| crystal | symmetry | method | R(450 nm) [%] | R(550 nm) [%] | R(633 nm) [%] | R(650 nm) [%] |
|---|---|---|---|---|---|---|
| Ca3Y2ScTe6 | C2/m | r2SCAN+rVV10 | 22 | 14 | 11 | 11 |